DFT results

| Crystal | System | Functional | Result |
|---|---|---|---|
| the first transition state in the aqueous oxidation of the Si-Ge bond of Si(GeH3)(OH)2-GeH3 (a cluster model of SiGe) by H2O2 | 2 further explicit waters, etchant at 1 mol/L, multistep oxidation; at this point: Si-O forms and 2 H transfers | ωB97M-V/SMD//B3LYP-D4 | Wiberg index of the scissile Si–Ge bond to the leaving group 0.89; intrinsic atomic orbital partial charge on the central silicon atom 1.16 e; partial charge on the leaving germanium from intrinsic atomic orbital analysis 0.15 e; Wiberg bond order (WBO) of the forming silicon–oxygen bond 0.41 |
| first intermediate in the cleavage of the Si–Ge bond of the SiGe cluster model Si(GeH3)(OH)2-GeH3 by HF in aqueous solution | 2 further explicit waters, etchant at 1 mol/L, associative path; at this point: adduct | ωB97M-V/SMD//B3LYP-D4 | Wiberg index of the scissile Si–Ge bond to the leaving group 0.89; intrinsic atomic orbital partial charge on the central silicon atom 1.23 e; partial charge on the leaving germanium from intrinsic atomic orbital analysis 0.13 e; Wiberg bond order (WBO) of the new silicon–fluorine bond 0.42 |
| first intermediate in the aqueous cleavage of the Si-Ge bond of Si(GeH3)(OH)2-GeH3 (a cluster model of SiGe) by F⁻ | 1 further explicit water, etchant at 1 mol/L, associative path; at this point: adduct | ωB97M-V/SMD//B3LYP-D4 | Wiberg index of the scissile Si–Ge bond to the leaving group 0.83; intrinsic atomic orbital partial charge on the central silicon atom 1.35 e; partial charge on the leaving germanium from intrinsic atomic orbital analysis 0.08 e; Wiberg bond order (WBO) of the new silicon–fluorine bond 0.43 |
| the second transition state in the aqueous cleavage of the Si-Ge bond of Si(OH)3-GeH3 (a cluster model of SiGe) by HF2⁻ with NH4⁺ | 3 further explicit waters, etchant at 1 mol/L, its parts already together, associative path; at this point: Si-Ge breaks | ωB97M-V/SMD//B3LYP-D4 | Wiberg index of the scissile Si–Ge bond to the leaving group 0.25; intrinsic atomic orbital partial charge on the central silicon atom 1.91 e; partial charge on the leaving germanium from intrinsic atomic orbital analysis -0.35 e |
| the second transition state in the aqueous cleavage of the Si-Ge bond of SiH(OH)2-GeH3 (a cluster model of SiGe) by water (helped by H3PO4) | 3 further explicit waters, etchant at 1 mol/L, associative path; at this point: Si-Ge breaks | ωB97M-V/SMD//B3LYP-D4 | Wiberg index of the scissile Si–Ge bond to the leaving group 0.36; intrinsic atomic orbital partial charge on the central silicon atom 1.55 e; partial charge on the leaving germanium from intrinsic atomic orbital analysis -0.29 e |
| transition state 1 of aqueous Si-Ge bond cleavage in Si(OH)3-GeH3, modelling SiGe, by OH⁻ as the attacking anion with N(CH3)4⁺ as the cation | 3 further explicit waters, etchant at 1 mol/L, its parts already together, associative path; at this point: Si-O forms | ωB97M-V/SMD//B3LYP-D4 | Wiberg index of the scissile Si–Ge bond to the leaving group 0.86; intrinsic atomic orbital partial charge on the central silicon atom 1.56 e; partial charge on the leaving germanium from intrinsic atomic orbital analysis 0.10 e; Wiberg bond order (WBO) of the forming silicon–oxygen bond 0.19 |
| transition state 2 of the aqueous-phase Si(GeH3)(OH)2-GeH3 + HF reaction (Si–Ge scission, cluster model of SiGe) | 6 further explicit waters, etchant at 1 mol/L, associative path; at this point: Si-Ge breaks | ωB97M-V/SMD//B3LYP-D4 | Wiberg index of the scissile Si–Ge bond to the leaving group 0.32; intrinsic atomic orbital partial charge on the central silicon atom 1.49 e; partial charge on the leaving germanium from intrinsic atomic orbital analysis -0.30 e |